Calculated properties

We ran DFT (PBEsol) on Ba2ZrPbO6 [Fm-3m] (-1% biaxial strain in the (111) plane) (remark: without LO-TO splitting) and found that its top optical phonon is 762 cm⁻¹.